Simulation summary

compound & symmetry & case & method & remark & result \\
\hline
corundum (Al$_2$O$_3$) & - & nearest-neighbor Y$_{\mathrm{Al}}$–Ga$_{\mathrm{Al}}$ pair, charge +1, spin 1/2, about C1 symmetry, nucleus: O with 2 Al at 1.86 to 1.94 Å, 1 Ga at 1.94 Å and 1 Y at 2.13 Å, 2.32 Å from the atom with the most spin & PBEsol on HSE06 geometries & - & isotropic ¹⁷O hyperfine coupling a -21.5 MHz; axial ¹⁷O hyperfine coupling b (A∥ = a + 2b) -24.5 MHz; quadrupole coupling eQVzz/h of ¹⁷O 2.13 MHz; net spin on the atom (in its Voronoi cell) 0.149 electrons \\
baddeleyite (ZrO$_2$) & - & nearest-neighbor Sc$_{\mathrm{Zr}}$–Nb$_{\mathrm{Zr}}$ pair, charge -1, spin 1/2, about C1 symmetry, nucleus: O with 1 Nb at 2.13 Å and 3 Zr at 2.16 to 2.28 Å, 2.13 Å from the atom with the most spin & PBEsol on HSE06 geometries & - & isotropic ¹⁷O hyperfine coupling a 1.94 MHz; axial ¹⁷O hyperfine coupling b (A∥ = a + 2b) -2.13 MHz; net spin on the atom (in its Voronoi cell) 0.023 electrons \\
ordered Hf$_{0.5}$Zr$_{0.5}$O$_2$ & Pc & nearest-neighbor W$_{\mathrm{Hf}}$–Sc$_{\mathrm{Hf}}$ pair, polar orthorhombic phase, Hf and Zr in alternate (001) planes, charge 0, spin 1/2, about C1 symmetry, nucleus: O with 1 W at 1.96 Å, 2 Zr at 2.13 to 2.23 Å and 1 Sc at 2.49 Å, 1.96 Å from the atom with the most spin & r²SCAN on HSE06 geometries & in a test radical the isotropic part was over 25% off the all-electron value & isotropic ¹⁷O hyperfine coupling a -0.47 MHz; axial ¹⁷O hyperfine coupling b (A∥ = a + 2b) -4.00 MHz \\
c-In$_2$O$_3$ & - & Co$_{\mathrm{In}}$, charge -1, spin 3/2, on the In site with 6 O at a mean 2.19 Å, about C2 symmetry, nucleus: O with 3 In at 2.11 to 2.19 Å and 1 Co at 2.21 Å, 2.21 Å from the atom with the most spin, mean of 2 alike & r²SCAN on HSE06 geometries & in a test radical the isotropic part was over 25% off the all-electron value & isotropic ¹⁷O hyperfine coupling a -12.6 MHz; axial ¹⁷O hyperfine coupling b (A∥ = a + 2b) -2.51 MHz \\
monoclinic HfO$_2$ & P2$_1$/c & nearest-neighbor Zr$_{\mathrm{Hf}}$–Al$_{\mathrm{Hf}}$ pair, charge 0, spin 1/2, about C1 symmetry, nucleus: O with 3 Hf at 2.02 to 2.16 Å, 2.93 Å from the atom with the most spin & HSE06 & a lower, rearranged state exists & isotropic ¹⁷O hyperfine coupling a -3.82 MHz; axial ¹⁷O hyperfine coupling b (A∥ = a + 2b) -4.19 MHz; quadrupole coupling eQVzz/h of ¹⁷O -0.98 MHz; field-gradient asymmetry η 0.66; net spin on the atom (in its Voronoi cell) 0.022 electrons; net s spin on the atom (in its PAW sphere) 0.001 electrons \\
monoclinic Ga$_2$O$_3$ & - & nearest-neighbor H$_{\mathrm{i}}$–Ca$_{\mathrm{Ga}}$ pair, charge +1, spin 1/2, on the Ga site with 6 O at a mean 2.00 Å, about C1 symmetry, nucleus: O with 3 Ga at 1.84 to 1.98 Å, 2.78 Å from the atom with the most spin & DD-PBE0 on HSE06 geometries & - & isotropic ¹⁷O hyperfine coupling a -14.4 MHz; axial ¹⁷O hyperfine coupling b (A∥ = a + 2b) -11.1 MHz; quadrupole coupling eQVzz/h of ¹⁷O 4.18 MHz; net spin on the atom (in its Voronoi cell) 0.062 electrons \\
A-La$_2$O$_3$ & - & nearest-neighbor Y$_{\mathrm{La}}$–Hf$_{\mathrm{La}}$ pair, charge 0, spin 1/2, about C1 symmetry, nucleus: O with 1 Y at 2.23 Å and 3 La at 2.34 to 2.59 Å, part of the defect, 4.9 Å from the atom with the most spin & PBEsol on HSE06 geometries & - & isotropic ¹⁷O hyperfine coupling a -2.07 MHz; axial ¹⁷O hyperfine coupling b (A∥ = a + 2b) -0.14 MHz; net spin on the atom (in its Voronoi cell) 0.003 electrons \\